Simulation summary

orthorhombic BaNiSi(001) surface (Cmce), slab thickness = 15.0 Å / DFT (r2SCAN) / mean density of states in a window of roughly ±0.2 eV centred on EF: 0.767 states/eV per atom